First-principles data

Compound	Symmetry	Case	Functional	Remark	Result
monoclinic hafnia	P2_1/c	Sr substitutional on Hf (Sr_Hf), net magnetization 1 μB (q = -1), 0 μB (q = -2)	DD-r2SCAN	one charge is never the lowest (negative U); such values missed their lab check	effective mode energy in charge state -1, one-dimensional -1/-2 configuration coordinate 29 meV; Franck–Condon relaxation energy in charge state -2 after a vertical transition from charge state -1 1.69 eV; S (q = -2, from the q = -1 geometry) 52; effective mode energy in charge state -2, one-dimensional -1/-2 configuration coordinate 29 meV; photoluminescence linewidth at 0 K for recombination of a conduction-band electron with the defect in charge state -1 0.63 eV
alpha-quartz silica	P3_221	B substitutional on Si (B_Si), spin-polarized, total moment 2 μB at charge state +1 and 1 μB at charge state 0, not the lowest-energy structure but a metastable one at charge state +1	HSE06	the same atoms are lower as another defect; such values missed their lab check	effective mode energy in charge state +1, one-dimensional +1/0 configuration coordinate 38 meV; Franck–Condon relaxation energy in charge state 0 after a vertical transition from charge state +1 1.29 eV; S (q = 0, from the q = +1 geometry) 36; effective mode energy in charge state 0, one-dimensional +1/0 configuration coordinate 29 meV